Simulation summary

InCsI2 [P-3m1, No. 164] was studied in PET-OMAD-S (machine-learned potential), where its Voigt–Reuss–Hill shear modulus equals 4.38 GPa, its polycrystalline Young's modulus (Hill) equals 11.79 GPa, its elastic stiffness c11 equals 14.90 GPa, its elastic stiffness c12 equals 10.71 GPa, its elastic stiffness c13 equals 11.03 GPa and its elastic stiffness c33 equals 19.74 GPa.

Within PBE+U, brunogeierite (GeFe2O4) is found to have a magnetic moment per atom of 1.1 μB per atom.

Within DFT-PBEsol, AlCsS2 [C2/c, No. 15] is found to have a K_0 of 17 GPa.

Within WC, the (001) face of B1 ZrN (15.9 Å thin film) (remark: doubtful: it includes the strain energy of another functional's geometry) is found to have a surface energy γ of 1.7 J/m^2.

hexagonal Na3Sb was studied in PBE0@PBE, where its theoretical band gap equals 1.6 eV. In experiments on it, the band gap is 1.1 eV (hexagonal, n-type photocathode).

MgCu2ZrC2 [P4/mmm] was studied in MACE-MPA-0 (machine-learned potential), where its ΔH_f equals 0.1 eV/atom.

The (11-20) face of NiAs-type NiTe (9.9 Å thin film) was studied in PET-OMat-S (machine-learned potential), where its surface energy γ equals 0.5 J/m^2.

SnPtTe4 [C2/m] was studied in DFT-PBEsol, where its ΔH_f equals -0.3 eV/atom.

Within PET-OMat-S (machine-learned potential), Ni3Co8Ir3 [P3m1, No. 156] is found to have a ΔH_f of 0.1 eV/atom.

A 2D sheet of δ-GaSe (thickness of 3 layers) was studied in HSE06@PBE, where its CBM depth below vacuum equals 3.7 eV. When GaSe (phase not stated) is measured, the electron affinity is 3.35 eV.

The (11-20) face of Cd2Th [P6/mmm, No. 191] (15.1 Å thin film) was studied in DFT-r2SCAN, where its theoretical band gap equals 0.0 eV.

Within MACE-MPA-0+D3(BJ) (machine-learned potential), the (11-20) face of Al2NP [P3m1, No. 156] (6.9 Å thin film) is found to have a surface energy γ of 0.9 J/m^2.

Within PET-OMat-S (machine-learned potential), the (001) face of In2PAs [P2_13, No. 198] (3.7 Å thin film) is found to have a surface energy γ of 0.3 J/m^2.

Within vdW-DF-C09, a neutral C-site vacancy (VC) (next to 4 W) in WSiC2 [P3m1, No. 156] (32-atom simulation cell) is found to have an electronic DOS in a window of about ±0.4 eV centered on the Fermi energy of 0.299 states/eV per atom.

Within HSE03, a 2D sheet of C (remark: doubtful) is found to have a work function of 4.3 eV.

Within r²SCAN+SOC, the (110) face of Cu2SrSb2 [P4/nmm, No. 129] (6.8 Å thin film) (remark: doubtful) is found to have an electronic DOS in a window of about ±0.2 eV centered on the Fermi energy of 0.402 states/eV per atom.